First-principles data

Si(110) covered with hydrogen except at the reacting site, band of the symmetric Ge-H stretch of GeH3 bonded to Si (one mode per cell) at the reacting site after the step GeH4(g) → GeH3* + H* (at two bonded surface atoms (bare Si and bare Si)), 1.3 nm² surface cell
functional: rev-vdW-DF2
remark: the product may have lower forms
harmonic normal-mode frequency: 2032 cm^-1

amorphous SiO2 with 4.1 OH per nm², band of the rock of CH3 bonded to N (mixed with the rock of CH3 bonded to C; the lower in wavenumber of 2 such; 4 modes per cell) at the reacting site before the step O-H* + O-Hf(NEtMe)3* → (O)2Hf(NEtMe)2* + HNEtMe (earlier: Hf(NEtMe)4 binds at O-H and loses NEtMe as HNEtMe), 1.5 nm² cell
functional: rev-vdW-DF2
remark: such values missed their lab check in r2SCAN+rVV10; one small patch, and a learned potential made the glass
intensity-weighted ⟨ν̃_harm⟩: 1085 cm^-1